RPA@r2SCAN run on AlRhRuNb (space group I-4m2, tetragonal) finished: formation energy = -0.66 eV per atom
DFT (PBEsol) run on MoTiGe (space group I4/mmm, tetragonal) finished: formation energy = -0.47 eV per atom
hybrid DFT (HSE06) run on MgAu2Al (space group Fm-3m) (remark: doubtful: it includes the strain energy of another functional's geometry) finished: formation energy = -0.48 eV per atom
DFT (PBEsol) run on K4SnPbSe2Te2 (space group Pm) finished: formation energy = -0.81 eV per atom
DFT-LDA run on B3GaN4 (space group P3m1, trigonal) finished: formation energy = -1.06 eV per atom
GAM run on Y2ScRh3Ni6 (space group C2/m) finished: formation energy = -0.28 eV per atom
hybrid DFT (HSE06) run on TaNb3BiN3 (space group Cm) finished: formation energy = -0.55 eV per atom
DFT (r2SCAN) run on Zn4LuCa (space group F-43m, cubic) finished: formation energy = -0.30 eV per atom
MACE-MPA-0+D3(BJ) (machine-learned potential) run on Ba3P2O2Se6 (space group P-3m1, trigonal) finished: formation energy = -1.57 eV per atom
PET-MAD-S 1.6 (machine-learned potential) run on BiHgSrK (space group F-43m, cubic) finished: formation energy = -0.70 eV per atom
DFT-LDA run on VCr3 (space group Fm-3m) finished: formation energy = -0.07 eV per atom
OFR2 run on LaCeIr2Ga6 (space group Amm2) finished: formation energy = -0.68 eV per atom
r2SCAN+D3(BJ)-ATM run on KRb3BeP2 (space group R3m) finished: formation energy = -0.49 eV per atom
DFT (PBEsol) run on Cd4Mg3Se2Te5 (space group R3m) finished: formation energy = -0.64 eV per atom
DFT-LDA run on Pb2BO3Br (space group P321, trigonal) finished: formation energy = -1.85 eV per atom
hybrid DFT (HSE06) run on Hf3BN2 (space group Immm, orthorhombic) finished: formation energy = -1.48 eV per atom